| Crystal | System | Functional | Remark | ¹¹⁵In NQCC (C_Q) [MHz] |
|---|---|---|---|---|
| amorphous InGaZnO4 | In atom (bonded to 5 O; 2.73 Å from the defect) at interstitial H (charge -1; as a hydroxyl; nearest metals Ga at 2.4 Å, In at 2.5 Å, In at 2.7 Å, In at 2.9 Å and In at 3.1 Å) | HSE06 on r²SCAN geometries | such values missed their lab check, which had only other elements; a learned potential made the glass; metals trap two of the electrons, and in HSE06 such forms are almost never as stable as charge +1; includes a lasting rearrangement of the glass | 348 |